DFT results

| Crystal | Case | Functional | Remark | Alloy formation energy referenced to the corresponding ZrSSe and ZrTeSe sheets [meV atom⁻¹] |
|---|---|---|---|---|
| ordered ZrTe<sub>0.25</sub>S<sub>0.75</sub>Se | sheet | DFT (PBE) | doubtful: the cell and its end members may not have kept one structure | 4.037 |